Cd3Ga2GeO8 (Cm), neutral oxygen vacancy (site 5 of 8), 28-atom supercell, elemental reference states; r2SCAN meta-GGA; ΔEf 3.02 eV
LuF3 (Pm-3m), neutral F interstitial, 32-atom cell, Lu-rich; r²SCAN+D3(BJ) (remark: doubtful: it includes the strain energy of another functional's geometry); ΔEf 6.07 eV
Ge3BiGaTe6 (Cm), neutral germanium vacancy (site 2 of 3), 33-atom supercell, elemental reference states; rVV10; ΔEf 1.11 eV
ScSb (P63/mmc), neutral Sb vacancy (site 1 of 2), 32-atom cell, Sb-rich; DFT (PBEsol); ΔEf 3.25 eV
LuLaO2 (R-3m), neutral O vacancy, 28-atom cell, from the pure elements; DFT-LDA (remark: doubtful: it includes the strain energy of another functional's geometry); ΔEf 6.92 eV
NbW3S2Se6 (Imm2), neutral Se-on-S antisite, 24-atom cell, from the pure elements; rev-vdW-DF2 (remark: doubtful: it includes the strain energy of another functional's geometry); ΔEf 0.69 eV
Au4CuSn3 (P-6m2), neutral copper antisite on the tin site (site 1 of 2), 32-atom supercell, elemental reference states; r²SCAN+SOC (remark: doubtful: it includes the strain energy of another functional's geometry); ΔEf 1.05 eV
Y4Cu2ZnGa (R-3m), neutral gallium antisite on the yttrium site (next to 4 Cu, 1 Ga and 3 Zn), 32-atom supercell, elemental reference states; SG4 (remark: doubtful: it includes the strain energy of another functional's geometry); ΔEf 0.66 eV
Ti3ZnN2 (P6_3/mmc), neutral nitrogen vacancy, 48-atom supercell, elemental reference states; SevenNet-l3i5 (machine-learned potential); ΔEf 3.59 eV
Ca3Cu2Zn2P4 (P-3m1), neutral calcium antisite on the zinc site, 44-atom supercell, elemental reference states; PET-OMat-S (machine-learned potential); ΔEf -0.18 eV
Tl2Cu2GeTe4 (Fmm2), neutral thallium antisite on the tellurium site (site 2 of 2), 36-atom supercell, elemental reference states; r2SCAN meta-GGA; ΔEf 1.27 eV
SrHfP2O8 (C2/m), neutral O interstitial, 36-atom cell, from the pure elements; BLYP (remark: doubtful: it includes the strain energy of another functional's geometry); ΔEf 1.94 eV
Fe2AlSi (Pm-3m), neutral silicon antisite on the aluminum site (8-fold site), 32-atom supercell, elemental reference states; r2SCAN meta-GGA; ΔEf -0.46 eV
Ag3O (P-31m), neutral silver vacancy, 24-atom supercell, O-rich conditions; DFT (PBEsol); ΔEf 1.13 eV
Ca3LaAl8 (R3m), neutral Al vacancy (site 4 of 4), 48-atom cell, from the pure elements; HSE06 hybrid DFT (remark: doubtful: it includes the strain energy of another functional's geometry); ΔEf 1.45 eV
CrWN2 (Cm), neutral N interstitial, 32-atom cell, from the pure elements; r2SCAN meta-GGA (remark: doubtful: it includes the strain energy of another functional's geometry); ΔEf 4.49 eV
Ca2Ir2GeSi (P4mm), neutral iridium vacancy, 24-atom supercell, elemental reference states; TM (remark: doubtful: it includes the strain energy of another functional's geometry); ΔEf 2.12 eV
CaY2HfAs4 (P2/m), neutral As vacancy (next to 2 Ca, 1 Hf and 3 Y), 32-atom cell, from the pure elements; r2SCAN meta-GGA; ΔEf 3.08 eV
Ti8ZnSb2 (P-1), neutral zinc antisite on the titanium site (site 1 of 4), 33-atom supercell, elemental reference states; r2SCAN meta-GGA; ΔEf 0.25 eV
MgIrZn (C2/m), neutral iridium antisite on the magnesium site, 36-atom supercell, elemental reference states; r2SCAN meta-GGA; ΔEf 1.87 eV
LaPtAs (P63/mmc), neutral La vacancy (site 1 of 2), 36-atom cell, from the pure elements; r2SCAN meta-GGA; ΔEf 4.91 eV
Ta2CuAl5 (P4/mmm), neutral Al vacancy (next to 8 Al and 4 Ta), 32-atom cell, from the pure elements; PET-OMat-S (machine-learned potential); ΔEf 2.69 eV
GaBAs2 (Fmm2), neutral arsenic antisite on the gallium site (site 2 of 2), 32-atom supercell, elemental reference states; PBEsol+D3(BJ) (remark: doubtful: it includes the strain energy of another functional's geometry); ΔEf 1.61 eV
CdZnSeTe (I2_12_12_1), neutral interstitial tellurium, 32-atom supercell, elemental reference states; DFT-LDA (remark: doubtful: it includes the strain energy of another functional's geometry); ΔEf 1.28 eV
Ir2InO6 (P-31m), neutral N interstitial, 27-atom cell, from the pure elements; mBEEF (remark: doubtful: it includes the strain energy of another functional's geometry); ΔEf 3.09 eV
Mg2CoAl3 (P6_3/mmc), neutral magnesium antisite on the cobalt site, 36-atom supercell, elemental reference states; DFT-LDA (remark: doubtful: it includes the strain energy of another functional's geometry); ΔEf 1.23 eV
MgZrCo4 (F-43m), neutral zirconium antisite on the cobalt site, 24-atom supercell, elemental reference states; r2SCAN meta-GGA; ΔEf 1.36 eV
Cd3Zn3S5Se (P1), neutral Zn-on-Cd antisite (next to 4 S), 24-atom cell, from the pure elements; DFT (PBEsol) (remark: doubtful: it relaxed to a cell whose proportions differ from the given one's by over 8%); ΔEf -0.40 eV
Sc3Ga3Al2N8 (P-4), neutral lithium at an interstitial site, 32-atom supercell, elemental reference states; vdW-DF (remark: doubtful: it includes the strain energy of another functional's geometry); ΔEf 1.97 eV
Mo3VS5Se3 (P3m1), neutral S-on-Mo antisite (site 1 of 3), 36-atom cell, from the pure elements; HSE06+D3(BJ) (remark: doubtful: it includes the strain energy of another functional's geometry); ΔEf 6.31 eV
Bi3NbO7 (C222_1), neutral niobium vacancy, 44-atom supercell, elemental reference states; r²SCAN+D3(BJ); ΔEf 13.27 eV
ZnSiN2 (R3m), neutral silicon antisite on the zinc site, 28-atom supercell, elemental reference states; DFT-LDA (remark: doubtful: it includes the strain energy of another functional's geometry); ΔEf -0.95 eV